Simulation summary

- Pb3S2Se(11-20) surface (space group #164), slab thickness = 4.2 Å: DFT (PBE) calculated smallest direct gap 1.810 eV